DFT-r2SCAN gives B4P3Sb [Amm2] (+1.5% uniaxial strain along [100]) a maximum distance from B to its first-shell neighbors of 2.190 Å and an average Poisson strain of -0.182 %.
DFT-r2SCAN gives chromium tetraboride [No. 71] (-1.6% strain applied along the [100] axis) a maximum distance from B to its first-shell neighbors of 1.851 Å and an average Poisson strain of 0.220 %.
DFT-r2SCAN predicts that GaB4As3PSb [No. 1] (-1.6% strain applied along the [100] axis) has a maximum distance from B to its first-shell neighbors of 2.280 Å and an average Poisson strain of 0.379 %.
DFT-r2SCAN predicts that AlB2N3 [No. 36] ((001)-plane biaxial strain: +1%) has a maximum distance from B to its first-shell neighbors of 1.656 Å and a lattice strain Δd/d0 of the (001) planes of -0.559 %.
DFT-r2SCAN predicts that TiAgB [Cmcm] has a maximum distance from B to its first-shell neighbors of 1.758 Å.
DFT-r2SCAN predicts that AlBP2 [No. 31] has a maximum distance from B to its first-shell neighbors of 2.083 Å.
DFT-r2SCAN gives orthorhombic ruthenium diboride ((100)-plane biaxial strain: -0.5%) a maximum distance from B to its first-shell neighbors of 1.878 Å and a lattice strain Δd/d0 of the (100) planes of 0.357 %.